First-principles data

HISS gives Os incorporated on the Si sublattice (OsSi) in 4H-SiC (Si_h site, net magnetic moment 0 μB when the charge is 0 and 1 μB when it is -1) (remark: such values missed their lab check) a vertical transition energy for radiative electron capture, initial charge state 0 of 0.24 eV, a vertical absorption energy for exciting an electron from the defect at charge -1 to the conduction band of 0.84 eV, a vertical emission energy for radiative capture of a hole by the defect in charge state -1 of 2.84 eV and a vertical excitation energy from the VBM to the defect level, initial charge state 0 of 3.44 eV. DFT-r2SCAN predicts that a Ga atom (neighbours O at 1.82, 1.85, 1.86 and 1.91 Å; nearest metal Zn at 3.13 Å; 4.74 Å from the defect) at an O vacancy holding one H (charge 0; as H on metal; the missing O was bonded to 2 In and 1 Ga; nearest metals In at 1.7 Å, In at 2.0 Å, Ga at 2.2 Å, Zn at 3.4 Å and Zn at 3.5 Å) in amorphous In-Ga-Zn oxide (In:Ga:Zn = 1:3:2) (remark: not checked against measurements; a learned potential made the glass; this method's Ga and In couplings were 30 to 70% too small in two measured radicals; the isotropic part lacks core polarization; this form is never the stable one in HSE06) has an isotropic hyperfine parameter for ⁶⁹Ga of 53.3 MHz, a smallest-magnitude principal value of the ⁶⁹Ga hyperfine tensor of 51.5 MHz, a ⁶⁹Ga HFC tensor principal value of intermediate magnitude of 51.7 MHz and a principal ⁶⁹Ga hyperfine coupling constant of largest magnitude of 56.6 MHz. HSE06 ΔSCF on r2SCAN+rVV10 geometries predicts that a C atom (in C8H25HfN4; bonded to 3 H and N; C-N 1.47 Å; one of 2 alike) of reacted Hf(NMe2)4 (turned into C8H25HfN4 (with H from the slab, on Hf and O)) on hydroxylated monoclinic HfO2(001) surface (7.6 bridging OH/nm²) (surface concentration Γ = 0.95 nm⁻²) (remark: not checked against measurements; other products may be lower) has a ΔE_B(C 1s) vs. C bonded to 3 H and 1 N in Hf(NMe2)4(g) of -0.94 eV. rev-vdW-DF2//r2SCAN+rVV10 predicts that CoCp2 adsorbed on amorphous SiO2 with 4.1 Si-CH3 per nm² (0.69 intact molecules per nm²) (remark: not checked against measurements; one small patch, and a learned potential made the glass) has an adsorption energy (negative if bound) of -0.46 eV. transition-state theory on rev-vdW-DF2//r2SCAN+rVV10 (no better than guessing on published processes) predicts that the initial uptake of MoCl5 with no inhibitor on pristine Mo(110) compared to a-Ta2O5 with a surface OH density of 4.7 per nm² (precursor gas at 10 Pa) (remark: this method missed its lab check on sticking probabilities; first steps on ideal surfaces, not a film's selectivity; one patch of a glass that a learned potential made; the slab has a lower form; this approach missed its lab check on selectivity; uptake on Mo(110) may be too high; uptake on Ta2O5 may be too high) has a log10(R_Mo(110)/R_Ta2O5) for uptake at 250 °C of 0.0, a log10(R_Mo(110)/R_Ta2O5) for uptake at 400 °C of 0.0 and a log10(R_Mo(110)/R_Ta2O5) for uptake at 550 °C of 0.0. DFT-r2SCAN gives As on Ga's site in wurtzite GaN (space group P63mc) (charge +2) an off-center displacement of As of 0.00 Å. DFT-HSE06 predicts that LaIrGe (space group I4_1md) (structure optimized with r2SCAN) has a product of bulk resistivity and electron mean free path for current along a, with constant mean free path of 32.0 ×10⁻¹⁶ Ω m², a product of bulk resistivity and electron mean free path for current along c, with constant mean free path of 46.5 ×10⁻¹⁶ Ω m² and a ρ·λ (constant-MFP model, with ρ taken as 3/Tr σ) of 35.7 ×10⁻¹⁶ Ω m². LAK on r2SCAN geometries gives an O atom (neighbours Ga at 1.89 Å (which has 3 O), Zn at 2.03 Å (4 O), Ga at 2.10 Å (5 O), In at 2.28 Å (6 O); 2.68 Å from the defect) at an O vacancy (charge +1; the missing O was bonded to 1 In, 1 Ga and 2 Zn; nearest metals Ga at 1.7 Å, In at 2.4 Å, Zn at 2.4 Å, Zn at 2.9 Å and Zn at 3.4 Å) in amorphous InGaZnO4 cooled from the melt at 270 K/ps (remark: not checked against measurements; a learned potential made the glass; the structure isn't a minimum in HSE06; this form is never the stable one in HSE06) a Fermi contact coupling A_iso of ¹⁷O of -46.1 MHz, a ¹⁷O hyperfine principal value (smallest in magnitude) of -36.5 MHz, an intermediate-magnitude principal value of the ¹⁷O hyperfine tensor of -36.6 MHz and a largest-magnitude ¹⁷O A-tensor principal component of -65.2 MHz.